First-principles data

formula & symmetry & method & remark & result \\
\hline
Mg3BN3 & P4/mmm & hybrid DFT (HSE06) & doubtful & harmonic mean of the directional hole effective masses 0.827 m_0 \\
La2Pt2SbAs & C2/m, no. 12 & MACE-MPA-0 (machine-learned potential) & - & Voigt–Reuss–Hill shear modulus 31.94 GPa; isotropic Young's modulus in the Voigt–Reuss–Hill (VRH) scheme 85.42 GPa; highest phonon frequency at q = 0 for the cell used in the calculation 197.2 1/cm; Hill-averaged Poisson ratio 0.337; longitudinal sound velocity v_l (polycrystalline) 3.651 km s⁻¹; shear sound speed (polycrystalline) 1.809 km s⁻¹ \\